compound & space group & system & theory & result \\
\hline
Pb2SSe & R3m & (11-20) surface, 8.4 Å film & TPSS & electron affinity 3.32 eV \\
BaPbSn2O6 & Pmm2 & - & HSE06 hybrid DFT & calculated band gap 2.21 eV \\
GaAlN2(11-20) slab & P3m1 & 6.3 Å slab & PBE0@PBE & calculated band gap 4.14 eV \\
Sb2SeTe2 & - & neutral missing antimony atom in a sheet, periodic cell with 35 atoms & DFT (PBEsol) & height between the outermost atoms 6.988 Å; mean outward shift of the defect site's first shell of neighbours -0.071 Å; largest shift of a host atom 0.174 Å \\